Computed values

Crystal	Space group	Case	Functional	Remark	Result	expt.
MoSn<sub>2</sub>Se<sub>3</sub>Te<sub>3</sub>	No. 156	-	r²SCAN+rVV10	-	average volume per atom 27.1 Å3/atom	-
WRh	Amm2	-	r2SCAN	-	ΔH<sub>f</sub> -0.04 eV atom⁻¹	-
Sb<sub>4</sub>MnSe<sub>8</sub>	No. 166	at the lattice parameters of Ti<sub>4</sub>MnSe<sub>8</sub>	TASK	-	total magnetic moment per atom 0.32 μB per atom	-
KCO2H	Cmcm	-2% biaxial strain in the (100) plane	PBEsol	-	average volume per atom 13.3 Å3/atom	-
C<sub>8</sub>O<sub>4</sub>Se<sub>2</sub>	No. 29	-	mBJ	-	hole effective mass m<sub>h</sub>* harmonically averaged over directions 2.010 mₑ	-
MgAuP	No. 194	external pressure of 4 GPa	HSE06	-	near-Fermi-level density of states (DOS, window half-width ≈ 0.2 eV) 0.067 states/eV per atom	-
Li<sub>3</sub>TaSe<sub>4</sub>	No. 121	-	PBEsol	-	hole effective mass m<sub>h</sub>* harmonically averaged over directions 1.379 mₑ; VRH shear modulus G 7.62 GPa; polycrystalline Young's modulus (Hill) 20.85 GPa; C<sub>11</sub> 36.93 GPa; C<sub>12</sub> 20.43 GPa	-
Nb2Co3Cu	R-3m	+2% biaxial strain in the (10-10) plane	MVS	-	near-Fermi-level density of states (DOS, window half-width ≈ 0.2 eV) 1.419 states/eV per atom	-
Na<sub>2</sub>Zn<sub>2</sub>GeSn	No. 187	-	LDA	-	ΔH<sub>f</sub> -0.05 eV atom⁻¹	-
CdCrF6	R-3	on the lattice of CdMoF6	HSE06	-	total magnetic moment per atom 0.25 μB per atom	-
Sc4BiSe3	Fmmm	-	HSEsol	-	calculated E<sub>gap</sub> 0.00 eV	-
dolomite CaMgC2O6	R-3	+0.8% uniaxial strain along [11-20]	PBEsol	-	static ε<sub>r</sub> 8.0	unstrained CaMgC2O6 (dolomite, R-3): static permittivity 6.8 (mean value for natural mineral)
cubic quadruple perovskite SrMn<sub>7</sub>O<sub>12</sub>	-	-	r2SCAN	doubtful: two programs disagree under PBEsol	degree of spin polarisation around E<sub>F</sub> 99.97 %	-
Au<sub>2</sub>Sn<sub>2</sub>Te<sub>3</sub>	No. 64	-	r2SCAN	-	near-Fermi-level density of states (DOS, window half-width ≈ 0.4 eV) 0.194 states/eV per atom	-
C<sub>5</sub>H<sub>4</sub>Br<sub>2</sub>OS<sub>2</sub>	No. 15	external pressure of 4 GPa	evGW0@r²SCAN	-	calculated E<sub>gap</sub> 3.95 eV	-
Fr<sub>2</sub>NiF<sub>6</sub>	No. 225	biaxially strained by -0.75% in the (001) plane	PET-MAD-S 1.6 (machine-learned potential)	-	average volume per atom 19.9 Å3/atom	-
Ba<sub>2</sub>TiSnO<sub>6</sub>	No. 123	[001]–[110] shear strain: +3.6%	r2SCAN	-	calculated E<sub>gap</sub> 2.93 eV	-
MgAg3	Pmmn	-	PBEsol	doubtful	refractive index at a wavelength of 589 nm 0.564	-
SnSbSe<sub>2</sub>	No. 11	-	HSE06	doubtful: it includes the strain energy of another functional's geometry	ΔH<sub>f</sub> -0.21 eV atom⁻¹	-
LiYbS2	R-3m	-	PBEsol	-	Debye temperature from elastic constants 321.4 K	-
Ti<sub>2</sub>Ag	No. 139	-	r2SCAN	-	average volume per atom 17.1 Å3/atom	-
Si<sub>2</sub>C<sub>3</sub>	No. 74	at the lattice parameters of Ge<sub>2</sub>C<sub>3</sub>	HISS	-	calculated E<sub>gap</sub> 0.00 eV	-
TaHf<sub>7</sub>N<sub>4</sub>	No. 156	-	PET-OMat-S (machine-learned potential)	-	average volume per atom 15.3 Å3/atom	-
MgSc<sub>3</sub>Cu<sub>2</sub>	No. 123	-	r2SCAN	-	near-Fermi-level density of states (DOS, window half-width ≈ 0.2 eV) 0.626 states/eV per atom	-